First-principles data

We ran rev-vdW-DF2 on HI on Si-terminated HfSi(210) (b < c < a setting) and found that its shortest bond from adsorbate I to surface Hf is 2.99 Å and its I-H bond length within the adsorbate is 1.67 Å.

We ran r²SCAN+rVV10 on EtI adsorbed on hydroxylated monoclinic HfO2(-111), with 2.3 terminal OH and 2.3 bridging OH per nm² (undissociated, 0.76 molecules/nm²) and found that its shortest bond from adsorbate I to surface Hf is 3.20 Å, its largest change in I-C bond length on adsorption is 0.014 Å, its largest change in C-C bond length on adsorption is -0.003 Å and its largest change in C-H bond length on adsorption is 0.001 Å.